Calculated properties

Within PBEsol at r²SCAN's lattice, antisite C on the Si sublattice in beta-silicon carbide (3C polytype, charge 0, Td symmetry, local vibrational mode: the 2nd highest of 2, 3-fold degenerate, in a phonon gap) (remark: its lab check passed, but had no case like this) is found to have a ν_harm of 709 cm^-1.
B on Si's site next to interstitial H in alpha-quartz SiO2 (P3221) (charge 0, C1 symmetry, local vibrational mode: the 2nd highest of 7) was studied in PBEsol at r²SCAN's lattice (remark: its lab check passed, but had no case like this), where its ν_harm equals 1333 cm^-1.
Within DFT (r2SCAN), the H interstitial in diamond cubic silicon (charge +1, D3d symmetry, local vibrational mode: the only one, an asymmetric Si-H-Si stretch) (remark: rough, as the stretch pulls hard on its neighbours) is found to have a ν_harm of 2118 cm^-1, a harmonic wavenumber for a supercell of 64 lattice sites with single-k-point sampling of 2154 cm^-1 and a harmonic LVM frequency ω after D-for-H substitution at the defect of 1507 cm^-1.
Within DFT (PBEsol), the band of the bend of OH bonded to two Al (the 2nd highest in wavenumber of 3 such; one mode per cell) at the reacting site before the step O-H* + MoOCl4 → O-MoOCl3* + HCl on hydroxylated α-Al2O3(0001) (15.3 bridging OH/nm²) (1.4 nm² supercell) (remark: such values missed their lab check in r2SCAN+rVV10; less sure, as it couples to atoms that were held) is found to have a ν̃_harm of 779 cm^-1.
Interstitial N in monoclinic HfO2 (P21/c) (charge +3, C1 symmetry, local vibrational mode: the 2nd highest of 3, mainly a stretch of O-N) was studied in HSE06 at r²SCAN's lattice (remark: its lab check passed, but had no case like this), where its ν_harm equals 1330 cm^-1.
Within r²SCAN+rVV10, the band of the Mo-N stretch of N bonded to Mo and Si (mixed with the twist of NH2 bonded to two Si; one mode per cell) at the reacting site after the step N-H* + MoCl5 → N-MoCl4* + HCl on β-Si3N4(0001) with 6.0 NH2 and 6.0 NH per nm² (1.5 nm² cell) (remark: such values missed their lab check in r2SCAN+rVV10; the product may have lower forms) is found to have a ν̃_harm of 1087 cm^-1.
Within PBEsol at r²SCAN's lattice, the F interstitial in InGaZnO4 (IGZO) (P2/m, #10) (Ga and Zn ordered in rows, charge -1, Cs symmetry, local vibrational mode: the highest of 3, mostly of atoms other than the defect's F) (remark: its lab check passed, but had no case like this) is found to have a ν_harm of 720 cm^-1.
The band of the wag of OH2 bonded to Al (the lower in wavenumber of 2 such; one mode per cell) on AlN(0001), with OH on three in four of the top Al atoms and H2O on the rest (1.0 nm² cell) was studied in rev-vdW-DF2 (remark: the slab has an unscreened polarization field), where its ν̃_harm equals 990 cm^-1.